First-principles data

Within HSE12, 24R-silicon carbide is found to have a calculated widest gap in the density of states around E_F of 2.926 eV and a calculated E_LUMO − E_HOMO of 2.926 eV. When it is measured, the band gap is 2.73 eV (24R, indirect, exciton energy gap (exciton binding energy not added), low temperature, optical absorption and luminescence).
Within PBEsol, Al substituting for Sn (site 2 of 3) in Sn3Ge4Se2Te5 (Cm) (1 in 9) is found to have a substitutional energy of 0.31 eV.